{"compound": "fcc Co(001) surface", "system": "8.7 Å thick film", "method": "MEAM (force field)", "γ_surf [J/m^2]": 2.11, "observed": "Co (Fm-3m): mean surface energy = 2.282 J/m² (high temperature, near melting point)"}
{"compound": "TiAlO3", "space_group": "R3c", "system": "(11-20) surface, 9.8 Å film", "method": "LDA", "γ_surf [J/m^2]": 1.80}
{"compound": "PbSb2O6-type CaSb2O6", "space_group": "P-31m", "system": "(11-20) surface, 5.3 Å film", "method": "PBE", "γ_surf [J/m^2]": 1.00}
{"compound": "Rb3Bi", "space_group": "P63/mmc", "system": "(0001) surface, 11.6 Å film", "method": "LDA", "remark": "doubtful: it includes the strain energy of another functional's geometry", "γ_surf [J/m^2]": 0.22}
{"compound": "orthorhombic MnP(100) surface", "space_group": "Pnma, no. 62", "system": "10.3 Å thick film", "method": "PBEsol", "γ_surf [J/m^2]": 2.90}
{"compound": "orthorhombic ordered Ta0.5Nb0.5As0.5P0.5(100) surface", "space_group": "Imm2, no. 44", "system": "10.2 Å thick film", "method": "SevenNet-l3i5 (machine-learned potential)", "γ_surf [J/m^2]": 2.17}
{"compound": "CuPt-type In0.5Al0.5P(11-20) surface", "system": "8.1 Å thick film", "method": "optB88-vdW", "remark": "doubtful: it includes the strain energy of another functional's geometry", "γ_surf [J/m^2]": 0.85}
{"compound": "orthorhombic Ti2HfCN2(010) surface", "space_group": "Imm2, no. 44", "system": "8.7 Å thick film", "method": "RPBE", "remark": "doubtful: it includes the strain energy of another functional's geometry", "γ_surf [J/m^2]": 1.19}
{"compound": "hexagonal BaSi2(11-20) surface", "space_group": "P6/mmm, no. 191", "system": "4.1 Å thick film", "method": "PBEsol", "γ_surf [J/m^2]": 0.67}
{"compound": "WZ InP(10-10) surface", "system": "3.6 Å thick film", "method": "MACE-MPA-0+D3(BJ) (machine-learned potential)", "γ_surf [J/m^2]": 0.63, "observed": "InP (F-43m): surface energy = 0.86 J/m² ((110) face, fracture surface energy)"}
{"compound": "tetragonal In3P2As(100) surface", "space_group": "I-4m2, no. 119", "system": "8.4 Å thick film", "method": "PBEsol", "γ_surf [J/m^2]": 0.64}
{"compound": "B1 PbTe(001) surface", "system": "12.9 Å thick film", "method": "PW91", "remark": "doubtful: it includes the strain energy of another functional's geometry", "γ_surf [J/m^2]": 0.20}
{"compound": "monoclinic Ni3Sn2Sb2(001) surface", "space_group": "C2/m, no. 12", "system": "5.1 Å thick film", "method": "PBE", "remark": "doubtful: it includes the strain energy of another functional's geometry", "γ_surf [J/m^2]": 0.54}
{"compound": "orthorhombic Ga3PAs2(010) surface", "space_group": "Imm2, no. 44", "system": "12.0 Å thick film", "method": "PBE", "γ_surf [J/m^2]": 0.57}
{"compound": "tetragonal Co2B(101) surface", "space_group": "I4/mcm, no. 140", "system": "4.8 Å thick film", "method": "optB88-vdW", "remark": "doubtful: it includes the strain energy of another functional's geometry", "γ_surf [J/m^2]": 2.91}
{"compound": "stishovite (SiO2)", "system": "(110) facet, 9.0 Å thick film", "method": "RPBE", "remark": "doubtful: it includes the strain energy of another functional's geometry", "γ_surf [J/m^2]": 0.93, "observed": "SiO2 (phase not stated): mean surface energy = 0.287 J/m²"}
{"compound": "wurtzite InSb(11-20) surface", "system": "11.7 Å thick film", "method": "PBE+D3", "γ_surf [J/m^2]": 0.45}
{"compound": "BSb", "space_group": "F-43m", "system": "(110) surface, 5.6 Å film", "method": "PET-MAD-S 1.6 (machine-learned potential)", "γ_surf [J/m^2]": 1.34}
{"compound": "Ga2Al2P3As", "space_group": "Cm", "system": "(010) surface, 5.9 Å film", "method": "RPBE", "remark": "doubtful: it includes the strain energy of another functional's geometry", "γ_surf [J/m^2]": 0.61}
{"compound": "cubic NiCu2(110) surface", "space_group": "Fm-3m, no. 225", "system": "9.4 Å thick film", "method": "r2SCAN", "γ_surf [J/m^2]": 1.48}
{"compound": "orthorhombic CoFe(001) surface", "space_group": "Imma, no. 74", "system": "7.9 Å thick film", "method": "SevenNet-l3i5 (machine-learned potential)", "γ_surf [J/m^2]": 2.63}
{"compound": "orthorhombic TiNbO4(010) surface", "space_group": "Cmmm, no. 65", "system": "3.4 Å thick film", "method": "CHGNet 0.3.0 (machine-learned potential)", "γ_surf [J/m^2]": 0.76}
{"compound": "cubic CsO4Cl(001) surface", "system": "12.1 Å thick film", "method": "PBEsol", "γ_surf [J/m^2]": 0.09}
{"compound": "tetragonal TiVCN(110) surface", "space_group": "P4/mmm, no. 123", "system": "6.2 Å thick film", "method": "r2SCAN", "γ_surf [J/m^2]": 1.52}